According to PBEsol on HSE06 geometries, the Si_Zr–Si_Zr center in monoclinic ZrO2 (charge +1, spin 1/2, about C1 symmetry, nucleus: Zr with 7 O at 2.05 to 2.26 Å, 2.21 Å from the atom with the most spin) has a quadrupole coupling eQVzz/h of ⁹¹Zr of -42.4 MHz and a net spin on the atom (in its Voronoi cell) of -0.009 electrons.